At the MACE-MPA-0+D3(BJ) (machine-learned potential) level, Ga3AlBAs5 (Imm2, No. 44) shows a bulk modulus of 77 GPa.